Simulation summary

We ran TPSS on NdVO₃ (Pm3̄m) and found that its electronic density of states near the Fermi level (within about 0.2 eV) is 1.556 states/eV per atom, its near-E_F spin polarization is 85.64 % and its maximum atom-resolved spin moment is 3.115 Bohr magnetons.